First-principles data

DFT-LDA predicts that Ni$_{2}$AgPb [I4/mmm, no. 139] (remark: doubtful: it includes the strain energy of another functional's geometry) has a structural energy difference relative to the I4/mmm form of 0.21 meV atom⁻¹.